Crystal & Symmetry & Functional & Remark & Result \\
\hline
V$_{5}$WRu$_{2}$ & I4/mmm & r²SCAN & metallic, and in good metals electrons carry most of the heat & bulk/shear modulus ratio 2.50; speed of longitudinal sound waves 6.29 km s⁻¹; shear-wave speed c$_{s}$ 3.22 km s⁻¹; v$_{m}$ 3.60 km s⁻¹; T$_{Debye}$ 450 K; κ$_{ph}$,min 1.2 W/m·K \\
Cu$_{2}$FeScO$_{4}$ & P$\bar{3}$m1 & r2SCAN+U shifted to the HSE06 gap & - & n$_{o}$(589 nm) 2.94; RI at 589 nm (along c) 2.77 \\
Rb$_{7}$Au$_{4}$H & C2/m & r²SCAN & - & H-site V$_{zz}$ 0.13 ×10²¹ V/m²; electric field gradient asymmetry η at the hydrogen nucleus 0.32; unsigned quadrupole coupling constant (QCC) of H 0.0092 MHz; highest NQR transition frequency for H 0.0076 MHz \\
Ru$_{2}$PtGa$_{4}$ & I4/mmm & r²SCAN & - & E$_{form}$ -0.41 eV per atom \\